Calculated properties

Mg5InSi (space group P4/mmm) / PBEsol (remark: without LO-TO splitting) / highest optical phonon frequency at Γ: 295 cm^-1
CaMg2Pt2 (space group I4/mmm) / r2SCAN / unit cell dimension a: 4.159 Å / unit-cell parameter c: 11.83 Å / mass per unit volume: 7.771 g cm⁻³ / mean NN distance: 2.745 Å / average distance between Pt and its 5 nearest neighbours: 2.648 Å
AuLa5S8 (space group I-4) / PET-OMat-S+D3(BJ) (machine-learned potential) / heat of formation: -2.05 eV/atom
Br2CdCl4RbSb (space group C2) / PBEsol (remark: doubtful) / electron effective mass m*: 1.01 m0
PtSeTe (space group P-3m1), uniaxial strain ∥ [1-100]: -1.5% / BEEF-vdW / electronic DOS in a window of about ±0.2 eV centered on the Fermi energy: 0.399 states/eV per atom / total energy per atom referenced to zero strain: 1.534 meV/atom / uniaxial stress (tension positive): -1.362 GPa
Sn2Se (space group P63/mmc) / HISS (remark: doubtful: it relaxed to a cell whose proportions differ from the given one's by over 8%; without LO-TO splitting) / highest optical phonon frequency at Γ: 145 cm^-1
Co9Ta2Ti (space group P-3m1) / r²SCAN+SOC / electronic DOS in a window of about ±0.4 eV centered on the Fermi energy: 0.896 states/eV per atom
Cu3Ir4 (space group R3) / rMS-RPBEl / electronic DOS in a window of about ±0.2 eV centered on the Fermi energy: 0.978 states/eV per atom
AgAuPdY (space group I-4m2) / r2SCAN / calculated band gap: 0.00 eV
N3Sc2Zr (space group P-3m1) / PBEsol+SOC / electronic DOS in a window of about ±0.2 eV centered on the Fermi energy: 0.177 states/eV per atom
Se3V2 (space group R-3c) / rSCAN (remark: not the ground state; doubtful: it includes the strain energy of another functional's geometry) / heat of formation: -0.75 eV/atom
PtTe5 (space group Cmmm) / optPBE-vdW / electronic DOS in a window of about ±0.2 eV centered on the Fermi energy: 0.305 states/eV per atom
selenium (space group C2/m), under an applied pressure of 3 GPa / rVV10 / electronic DOS in a window of about ±0.2 eV centered on the Fermi energy: 0.583 states/eV per atom / average Fermi velocity: 6.307 10⁵ m/s
BeSeTe2Zn2 (space group P63mc) / PBEsol (remark: doubtful) / static dielectric constant κ: 10.1
AlGaIn2P4 (space group Cm), (100) biaxial strain, ε_∥ = -3.6%, ε_⊥ = 0 / r2SCAN / minimum optical phonon frequency ω_min at the Γ point (imaginary modes negative): 56.14 cm^-1 / mean electronic dielectric constant ε_∞: 8.696 / orientationally averaged refractive index in the long-wavelength limit: 2.949
AlAs4NSb4 (space group I-4), with the lattice vectors of Sb4GaNAs4 / r²SCAN+rVV10 / electronic DOS in a window of about ±0.2 eV centered on the Fermi energy: 0.078 states/eV per atom